HSE06 gives a Ge2 Hf1(0001) slab [P6_222, #180] (21.0 Å thick layer) a work function of 3.7 eV.